Computed values

According to HSE, NaRbTeBr$_4$Cl$_2$ in C2 has a mean atomic volume of 38 Å³/atom.

According to r²SCAN, Pd$_4$Se in P$\bar{4}$2$_1$c ((001)-plane biaxial strain: -1%) has a mean atomic volume of 16 Å³/atom.